Ga4 Ge1 Mg2 N8 Sn1 (Amm2, orthorhombic) was studied in DD-RSH-CAM, where its computed band-gap energy equals 2.32 eV.